pristine cobalt (0001) substrate, surface Co atom (bonded to 9 Co, and to Zn of the adsorbate; level with the adsorbate-free surface's top heavy atom; one of 3 alike) beside the adsorbed product of the step ZnEt2 → ZnEt* + Et*, surface coverage 1.19 nm⁻² by r2SCAN ΔSCF on r2SCAN+rVV10 geometries (remark: its lab check passed, but had no case like this; the product may have lower forms; about the mean of a spin-split line) → ΔBE(Co 2p3/2) vs. the substrate peak -0.03 eV, Co 2p3/2 CLS in the initial-state approximation, relative to the substrate peak -0.09 eV, final-state contribution to the Co 2p3/2 core-level shift relative to the substrate peak 0.06 eV